DFT results

Calculations on GaN (P6̄m2) with PBE+D3 yield a density of states within about 0.2 eV of the Fermi level of 0.279 states/eV per atom, a mean Fermi velocity of 4.887 10⁵ m/s and an energy relative to the wurtzite structure of 928.3 meV/atom.

With PET-MAD-S 1.6 (machine-learned potential), we obtain for InAlAsSb (Pmm2) (+2.4% biaxial strain parallel to (001)) an energy relative to the unstrained cell of 7.373 meV/atom and a mean in-plane stress, positive in tension of 1.693 GPa.

Calculations on HfTiO₄ (Cm) with GGA-PBE yield a volume of 13 Å³ per atom.

With PET-OMAD-S (machine-learned potential), we obtain for Mg₃B₅C (Amm2) (+2.4% biaxial strain parallel to (010)) an energy relative to the unstrained cell of 12.03 meV/atom and a mean in-plane stress, positive in tension of 8.420 GPa.

With MACE-MPA-0 (machine-learned potential), we obtain for ZrCoGe₂Si₂ (R3m) a bulk modulus of 116 GPa.

With PET-OMat-S (machine-learned potential), we obtain for CoPt₃Si₈ (R3̄m) a bulk modulus of 145 GPa.

Calculations on CaF2-type PtAl₂ (+2% biaxial strain parallel to (001)) with LDA yield a density of states within about 0.2 eV of the Fermi level of 0.400 states/eV per atom and a mean Fermi velocity of 9.746 10⁵ m/s.

As measured, NiFe (tetrataenite, P4/mmm) has a density of 8.275 g/cm³ (calculated from cell). Calculations on NiFe (P4/mmm) with GGA-PBEsol yield a lattice constant a of 2.422 Å, a lattice constant c of 10.97 Å, a density of 8.866 g/cm³ and a mean distance to the nearest neighbour of 2.422 Å.